First-principles data

Crystal  Method  Mean number of nuclear memory spins per centre  Ramsey dephasing time [µs]  T2,echo [ms]
NV (charge state −1, cap = Ge) in zinc-blende SiC with strain components (+1%, +1%, 0%) and isotope fractions [¹³C] = 1.8% and [²⁹Si] = 1.8%  VASP (PBE) and PyCCE  0.364  2.81  1.81